Simulation summary

tetragonal NbFeNiGa (space group #119), Zn-for-Fe substitution, 1 of 8 replaced
functional: PBEsol+DMFT
largest persistent d-electron local moment in the paramagnet: 0.497 Bohr magnetons
largest instantaneous d-shell moment m_inst: 1.810 Bohr magnetons